Simulation summary

With AM05, we obtain for cubic SnP a mean density of states in a window of roughly ±0.2 eV centred on E_F of 0.312 states/eV per atom and an average electron speed at the Fermi level of 14.34 10⁵ m/s.
With vdW-DF-cx, we obtain for GeBi₂S₂Te₂ (space group R3m) an electron effective mass of 0.17 m_0.
Calculations on PbZn₃S₄ (space group P3m1) with MACE-MPA-0 (machine-learned potential) yield a volume per atom of 23.2 Å^3/atom.
With PET-MAD-S 1.6+D3(BJ) (machine-learned potential), we obtain for Mg4HgTe5 (space group Imm2) a Voigt–Reuss–Hill shear modulus of 12.10 GPa, a Hill Young's modulus E_H of 32.75 GPa, a ν (Hill average) of 0.354, a longitudinal sound velocity v_l (polycrystalline) of 3.389 km s⁻¹, a polycrystalline shear wave velocity of 1.613 km s⁻¹ and a θ_D from the mean sound velocity of 167.7 K.
Calculations on Bi₂TiAlO₆ (space group P4/mmm) (external pressure of 3 GPa) with PET-OMAD-S (machine-learned potential) yield a volume per atom of 11.2 Å^3/atom.
Calculations on a 2D form of HfSTe with GGA-PBEsol (remark: doubtful) yield a workfunction of 4.76 eV.
Calculations on a sheet of ZrTe2 (-0.75% biaxial strain in its plane) with GGA-PBEsol yield a workfunction of 4.93 eV.
Calculations on GaBP₂ (space group P4̄m2) with r²SCAN (remark: without LO-TO splitting) yield a maximum zone-center phonon frequency (no LO-TO splitting) of 683 cm-1.
With vdW-DF-cx, we obtain for TaMoS₂Te₂ (space group P6̄m2) (-0.8% [0001] uniaxial strain) a volume per atom of 21.4 Å^3/atom.
With RPBE, we obtain for Ga₂AlPAs₂ (space group Imm2) a volume per atom of 23.5 Å^3/atom.
With r²SCAN, we obtain for GeC (space group P3m1) a lattice parameter a of 3.226 angstrom, a c lattice constant of 13.21 angstrom, a mass per unit volume of 5.902 g/cc, an average distance from each atom to its closest neighbor of 1.976 angstrom and a shortest Ge nearest-neighbor distance of 1.976 angstrom.
Calculations on InGaNAs (space group P3m1) with GGA-PBEsol yield an enthalpy of formation of 0.18 eV atom⁻¹.
Calculations on TiSeTe (space group Pm) with DFT-LDA yield a mean density of states in a window of roughly ±0.4 eV centred on E_F of 0.467 states/eV per atom.
With GGA-PBEsol, we obtain for FeCuMn₄O₈ (space group F4̄3m) (remark: not the ground state) a magnetic moment per atom of 0.93 μ_B/atom.
With GGA-PBE, we obtain for TaP (space group I41md) a volume per atom of 15.8 Å^3/atom.
Calculations on NaLaPb2O6 (space group I-42m) (on the lattice of NaLaSn2O6) with HSE06@PBE yield a computed direct gap E_g,dir of 1.274 eV.
With rVV10, we obtain for PtNi3Ge2Si2 (space group P4mm) (-2% biaxial strain in the (001) plane) a mean density of states in a window of roughly ±0.2 eV centred on E_F of 0.324 states/eV per atom.
Calculations on SnReS₄ (space group P6̄m2) with PBE+D3(BJ) yield a mean density of states in a window of roughly ±0.2 eV centred on E_F of 0.378 states/eV per atom.
Calculations on anatase TiO₂ with GGA-PBE yield an ε_∞ (isotropic average) of 6.603, a mean long-wavelength refractive index of 2.570 and a linear birefringence (e-ray index minus o-ray index) of -0.111. Experiment gives it an electronic permittivity of 6.25 (anatase, at 600 nm), a refractive index of 2.55 (anatase, powder) and a size of the birefringence of 0.073 (anatase, at 589 nm, uniaxial negative).
With GGA-PBEsol, we obtain for ZrNiSi₂ (space group Pmc2₁) ((100)-plane biaxial strain: +0.5%) a mean density of states in a window of roughly ±0.2 eV centred on E_F of 0.571 states/eV per atom, a strain energy of 0.703 meV per atom and a mean in-plane stress (negative in compression) of 1.521 GPa.
With GGA-PBEsol, we obtain for InAgO (space group Cmme) (remark: doubtful: it includes the strain energy of another functional's geometry) an enthalpy of formation of -0.27 eV atom⁻¹.
With GGA-PBE, we obtain for BeZnO2 (space group I-42d) a computed direct gap E_g,dir of 2.653 eV.
Calculations on NbSe₂F (space group Amm2) (external pressure of 4 GPa) with revPBE yield a computed bandgap of 0.00 eV.
Calculations on PbSnZr₂O₆ (space group P4/mmm) with SevenNet-0 (machine-learned potential) yield a lowest optical phonon frequency at Γ (imaginary shown as negative) of -181.4 cm-1.